Crystal & Case & Theory & Remark & Result \\
\hline
(Be + Sb)-doped rutile TiO2 (8-f.u. cell, Ti sites substituted with 1 Be and 2 Sb) & space group P1, lowest-energy configuration sampled, fully relaxed at zero pressure, a ≤ b in the parent rutile frame & PBEsol on r2SCAN+rVV10 geometries & not checked against measurements; the rutile cell is partly reconstructed & average beryllium Born charge along a 2.30 e; average Z*_bb(Be) 1.76 e; mean Be Born charge Z* parallel to the c axis 2.60 e; average antimony Born charge along a 5.51 e; average Z*_bb(Sb) 5.91 e; mean Sb Born charge Z* parallel to the c axis 4.80 e \\
rock-salt-structured MgO with Mg-site Be substitution (4 in 16 f.u.) & one quasi-random cell, (111) film clamped to the lattice of NbN, space group P1, pseudocubic axes a ≤ b ≤ c & PBEsol on r2SCAN+rVV10 geometries & not checked against measurements; the rock-salt cell is probably only metastable; the rock-salt cell is far from its ideal form; for one orientation of the dopants & average beryllium Born charge along a 1.80 e; average Z*_bb(Be) 1.88 e; mean Be Born charge Z* parallel to the c axis 1.75 e; average magnesium Born charge along a 1.82 e; average Z*_bb(Mg) 1.80 e; mean Mg Born charge Z* parallel to the c axis 2.02 e \\